First-principles data

Calculations on CuC2NH2Br (P-1, #2) (under biaxial strain of +2.4% in the (010) plane) with HSE06+D3(BJ) yield a calculated band gap of 2.23 eV. With RS-DDH, we obtain for GaAgSiSe4 (I-4, #82) (fixed AgInSiSe4 cell) a calculated band gap of 2.48 eV. Experimentally, unstrained GaAgSiSe4 (orthorhombic) has a band gap of 2.63 eV. With DFT-LDA, we obtain for Y4GeO8 (C2/m) a calculated band gap of 2.80 eV. With GGA-PBEsol, we obtain for ordered Al0.5InGa0.5SSe2 (P1, #1) a calculated band gap of 1.10 eV.